Simulation summary

electron-impact fragmentation of Ge(SiH3)4 gas into the anion Ge(SiH3)3⁻ and the cation SiH3⁺ | PBE0-D3(BJ)//ωB97X-D3(BJ) (remark: not checked against measurements) | thermodynamic energy threshold E_thr at 0 K 8.65 eV